First-principles data

[DFT-r2SCAN] Ag5Al2Zn2 in P-1: stiffness coefficient c24 = -9.2 GPa, stiffness coefficient c25 = -3.5 GPa, stiffness coefficient c35 = -1.5 GPa